Simulation summary

Crystal & Space group & Case & Functional & Remark & Result \\
\hline
orthorhombic Mo$_{2}$NiB$_{2}$ & - & - & r2SCAN meta-GGA & - & net moment 0.00 μB per atom \\
Bi$_{2}$B$_{3}$Br$_{3}$ & I4/mcm & (301)-oriented surface & r²SCAN+rVV10 & perhaps lowered by a distortion & surface energy 0.18 J/m² \\
CaScS$_{2}$ & R$\bar{3}$m & - & DFT (PBEsol) & - & energy of formation -2.08 eV per atom \\
CsKAl$_{6}$O$_{4}$N$_{4}$ & I$\bar{4}$2d & - & r²SCAN+rVV10 & - & net moment 0.00 μB per atom \\
La$_{4}$Sc$_{4}$PSe$_{10}$Br & P1 & - & r2SCAN meta-GGA & - & net moment 0.00 μB per atom \\
ScAl3O6 & R3 & (0001) surface & r2SCAN meta-GGA & - & surface energy 1.74 J/m² \\
CuGaTeS & Cc & (010) surface & r2SCAN meta-GGA & - & ionization potential 5.18 eV \\
Tb$_{2}$Br$_{3}$ & C2/m & compare: elements & DFT (PBEsol) & 4f levels left out & volume in PBEsol 29.26 Å³ per atom; formation energy in PBEsol -1.536 eV per atom \\